Computed values

Formula  Space group  System  Theory  Result
Y3TlZnAs2P2  Cmm2  -  DFT-PBEsol  calculated VBM–CBM gap 0.82 eV
GeCrTe3  -  2D form  DFT-HSE06  ionization energy 5.32 eV
TiSi  Cmmm  (010) surface, 16.8 Å film  DFT-PBEsol  E_vac − E_F 3.39 eV
TiNbSi4  F222  (110) facet, 4.1 Å film  DFT-PBEsol  specific surface energy 2.16 J/m²